{"formula": "AsH3 adsorbed on hydroxylated α-Al2O3(0001), with 15.3 bridging OH per nm²", "case": "coverage 0.73 per nm², intact", "xc": "rev-vdW-DF2//r2SCAN+rVV10", "remark": "not checked against measurements", "E_ads (negative for stable adsorption) [eV]": -0.28}
{"formula": "amorphous HfO2 with 6.7 OH per nm²", "case": "reaction Hf(NMe2)4 → HfC8H24N4(H)* (in which the surface's O-H bond parts, with what it took from the surface in brackets; Hf(NMe2)4 = tetrakis(dimethylamido)hafnium) at a full inhibitor layer of iodoethane (bound by EtI → C2H5* + I*; 1.7 per nm²), less one molecule per cell,, 1.19 nm² cell, gas at 10 Pa", "xc": "transition-state theory on ωB97M-V//r2SCAN+rVV10", "remark": "not checked against measurements; one patch of a glass that a learned potential made; the product can fall back, so it assumes a further step that takes 1 s; with estimated vibrations", "base-10 logarithm of the per-site net rate in s⁻¹ at 150 °C, assuming no competing reactions": 4.1, "base-10 logarithm of the per-site net rate in s⁻¹ at 250 °C, assuming no competing reactions": 2.0, "base-10 logarithm of the per-site net rate in s⁻¹ at 350 °C, assuming no competing reactions": -1.6}
{"formula": "gas-phase reaction GeI → Ge + I", "xc": "ωB97M-V//PBE0-D3(BJ)", "remark": "spin-orbit coupling is treated only roughly", "bond strength as the dissociation enthalpy at T = 298 K [kJ/mol]": 257.8, "Gibbs free energy of reaction at 298 K and 1 bar [kJ/mol]": 233, "Gibbs free energy of reaction at 500 K and 1 bar [kJ/mol]": 215, "Gibbs free energy of reaction at 700 K and 1 bar [kJ/mol]": 196}
{"formula": "gas-phase dissociation ZrMe⁺ → Zr + CH3⁺", "xc": "ωB97M-V//ωB97X-D3(BJ)", "remark": "not checked against measurements; an atom's spin-orbit lowering may be too small", "energy change on dissociation at 0 K [eV]": 6.14}
{"formula": "B-substituted ZnO (P63mc, Zn-site dopant fraction 2.78%, dopant concentration 1.2×10²¹ cm⁻³)", "case": "neutral dopants arranged periodically, fixed undoped r2SCAN cell, without spin-orbit interaction", "xc": "DFT-r2SCAN", "remark": "not checked against measurements", "E_F − E_C (rigid-band approximation, undoped host at the same electron concentration) [eV]": 1.216, "Fermi-level DOS of the undoped crystal in the rigid-band approximation (RBA) at the same electron density n [per eV per cm³]": 2e+21}
{"formula": "symmetric Σ25 (534) [11-2] tilt boundary in bcc tungsten", "xc": "DFT-r2SCAN", "remark": "not checked against measurements", "W_sep (work of separation) [J m⁻²]": 5.27}
{"formula": "transition state of the gas-phase abstraction SiH(N(CH3)2)3 + H → Si(N(CH3)2)3 + H2", "case": "on the S = 1/2 spin surface", "xc": "ωB97X-D3(BJ)", "imaginary frequency magnitude [cm^-1]": 894, "overall charge on the first reactant's atoms by Hirshfeld (stockholder) partitioning [e]": 0.08, "net spin population (α − β) on the first reactant moiety": 0.47}
{"formula": "neutral Rh atom interacting with a neutral Re atom in vacuum", "case": "pair energy minus the sum of the isolated-atom energies, lowest state found", "xc": "scalar-relativistic MP2", "remark": "not checked against measurements; lacks spin-orbit coupling, which matters here", "interatomic potential at 1.1 Å [eV]": 141.2, "interatomic potential at 1.2 Å [eV]": 84.47, "interatomic potential at 1.3 Å [eV]": 49.27, "interatomic potential at 1.4 Å [eV]": 27.57}